Computed values

| compound | symmetry | case | theory | C<sub>Q</sub>(¹¹⁵In) [MHz] | net spin within the atom's Voronoi cell [electrons] |
|---|---|---|---|---|---|
| bixbyite indium(III) oxide | Ia-3 | Co substitutional on In, charge -1, spin 3/2, on the In site with 6 O at a mean 2.19 Å, about C2 symmetry, nucleus: In with 6 O at 2.16 to 2.21 Å, 3.78 Å from the atom with the most spin, mean of 2 alike | PBEsol on HSE06 geometries | 149 | 0.002 |
| GaN (gallium(III) nitride) | - | complex of an In substitutional on Ga and a vacancy on the Ga sublattice, charge -1, spin 1, about Cs symmetry, nucleus: In with 4 N at 2.04 to 2.19 Å, part of the defect, 4.57 Å from the atom with the most spin | r²SCAN on HSE06 geometries | -223 | 0.001 |